Computed values

orthorhombic VO (Pmmn), (010) face
functional: r2SCAN+U
ionization potential (IP): 2.13 eV

orthorhombic La₁₆MnO₁₆Se₃S₈ (Fmm2)
functional: r²SCAN
shear modulus μ: 37 GPa
Young's modulus E: 96 GPa